Ag5HgSbO6 [P-31c] was studied in r²SCAN, where its number of 4d electrons per silver atom in filled states equals 9.8, its centroid of the occupied Ag 4d PDOS (E$_F$ = 0) equals -3.03 eV, its number of 5d electrons per mercury atom in filled states equals 9.9, its centroid of the occupied Hg 5d PDOS (E$_F$ = 0) equals -5.45 eV, its number of 5s electrons per antimony atom in filled states equals 0.7 and its centroid of the occupied Sb 5s PDOS (E$_F$ = 0) equals -8.81 eV.